crystal; space group; case; functional; remark; result; experiment
hexagonal LiO; P63/mmc; +1.5% uniaxial strain along [1-100], other dimensions held; TASK; -; median energy of optical excitations 12.63 eV; -
MgSn2O3; Pmn21, #31; -; HSE06+D3(BJ); -; calculated direct band gap 1.913 eV; -
Al3SiCP2N; Pm, #6; Pm order with 46% unlike pairs; HSE06 hybrid DFT; -; "a 5.515 angstrom; b-axis lattice constant 3.380 angstrom; lattice parameter c 6.211 angstrom; calculated density 2.825 g/cc; average nearest-neighbor distance ⟨d_NN⟩ 2.015 angstrom"; -
CrHgO2; R-3m; spins up-up-down-down; LDA (VWN); -; "electronic density of states near the Fermi level (within about 0.4 eV) 0.723 states/eV per atom; largest local spin magnetic moment μ_spin 1.953 μB; energy relative to the ferromagnetically initialized state 94.74 meV per Cr atom"; -
rhombohedral S; R-3; -2.25% biaxial strain in the (11-20) plane; evGW@r²SCAN; -; "calculated direct band gap 4.599 eV; median energy of optical excitations 8.706 eV"; -
C32H22O2; P21/c, #14; at 2 GPa; TASK; -; calculated direct band gap 1.912 eV; -
SnVW2Te8; P3m1, #156; -; r²SCAN+rVV10; doubtful; mean atomic volume 27.7 Å³ per atom; -
NiIr2Ru5; R-3m, #166; -; DFT (PBEsol); -; mean atomic volume 13.6 Å³ per atom; -
C8H7NS2; P21, #4; -; r²SCAN+D3(BJ); -; enthalpy of formation -0.02 eV per atom; -
rhombohedral lanthanum aluminate; -; -; DFT (PBEsol); -; calculated band gap E_g 3.96 eV; band gap = 5.6 eV (perovskite)
In8As7Sb; P-4m2; +1.2% biaxial strain in the (001) plane; DFT (PBEsol); -; mean atomic volume 29.2 Å³ per atom; -
Zn2CuGe; P63/mmc, #194; -; MACE-MPA-0 (machine-learned potential); without LO-TO splitting; highest Γ-point phonon frequency 204 cm⁻¹; -
LaCsSi2O6; P4/mmm, #123; -; r2SCAN meta-GGA; -; electron effective mass m* 0.27 m0; -
C10H12P2O4; P-1, #2; at 1 GPa; HSE06+D3; -; electron effective mass m* 1.38 m0; -
InSe; P41212; -; DFT (PBEsol); -; mean atomic volume 35.7 Å³ per atom; -
RuZr2Ge2; P4/mbm, #127; +0.5% uniaxial strain along [110]; r2SCAN meta-GGA; -; "electronic density of states near the Fermi level (within about 0.2 eV) 0.314 states/eV per atom; elastic strain energy 0.353 meV/atom; stress along the uniaxial loading direction (positive for tension) 1.296 GPa"; -
orpiment (As2S3); P21/c; -3.6% uniaxial strain along [001]; GW (G₀W₀@HSE06); -; calculated band gap E_g 2.99 eV; unstrained As2S3 (monoclinic, P21/c): band gap = 2.5 eV
Hf3Zr2N4; C2/m; +2.4% biaxial strain in the (001) plane; MACE-MPA-0 (machine-learned potential); -; mean atomic volume 13.6 Å³ per atom; -
Ga5NP2As2; R3m, #160; on the lattice of Al5NP2As2; revTPSS; -; electronic density of states near the Fermi level (within about 0.2 eV) 0.060 states/eV per atom; -
In2LaNaI6; R3, #146; -; PET-OMat-S (machine-learned potential); -; bulk modulus B_0 11 GPa; -
C2H8MgN2O4Te2; P21/c, #14; at 8 GPa; HSE06 hybrid DFT; -; calculated direct band gap 3.002 eV; -
TiHfS2Se2; Cm, #8; -; r²SCAN+rVV10; -; "shear modulus (VRH average) 25.68 GPa; Young's modulus (Voigt–Reuss–Hill average) 62.79 GPa; Poisson's ratio from the Hill-averaged bulk and shear moduli 0.223"; -
1T-Gd2CCl2; -; -; DFT-LDA; -; electron effective mass m* 0.30 m0; -
AlPdCaGe; R3m, #160; -; PET-MAD-S 1.6 (machine-learned potential); -; min. optical phonon freq. at Γ (imag. as negative) 131.7 cm⁻¹; -